Simulation summary

Formula; Symmetry; Case; Functional; Remark; Result
orthorhombic NbWO4 (niobium tungsten oxide); Cmmm, no. 65; -; r²SCAN; -; volume 11.4 Å³/atom
cubic SiSe; F-43m, no. 216; -; HSE06; doubtful: it includes the strain energy of another functional's geometry; energy relative to the Cmc21 structure 882.2 meV/atom
monoclinic CBr4; -; 6 GPa; r2SCAN+D3(BJ); -; "longest distance from C to its first shell of neighbours 1.940 Å; change in volume -24.68 %"
monoclinic GeSi5; P2/c, no. 13; +1% (001) biaxial strain; r²SCAN; -; mean electron effective mass 0.29 m_e
tetragonal intermetallic Hf5CrCo4; P4/mmm, no. 123; -; PET-OMat-S (machine-learned potential); -; formation energy -0.30 eV/atom
orthorhombic intermetallic La4Ir3Cu; Pmm2, no. 25; -; OFR2; -; density of states within about 0.2 eV of the Fermi level 0.591 states/eV per atom
hexagonal VSe (vanadium selenide); P63/mmc, no. 194; +1% (0001) biaxial strain; PBEsol+DMFT; not the ground state; "largest lasting moment of a d shell in the paramagnet 2.952 μB; largest instantaneous moment of a d shell 3.099 μB"
monoclinic Sr2Fe2BiPN; Cm, no. 8; -; PET-OMat-S (machine-learned potential); without LO-TO splitting; highest zone-center phonon frequency 736 cm-1
cubic intermetallic TiCu2Ga; Fm-3m, no. 225; -; GAM; -; volume 13.9 Å³/atom
rhombohedral Nb3WO6 (niobium tungsten oxide); R3, no. 146; -; HSE06; -; calculated band gap 0.00 eV
Cd3SnPb2As3Sb3; Cm; -; optB88-vdW; -; calculated band gap 0.00 eV
BaCaHg2Bi4; Imma; -; MGGAC; doubtful; density of states within about 0.4 eV of the Fermi level 0.420 states/eV per atom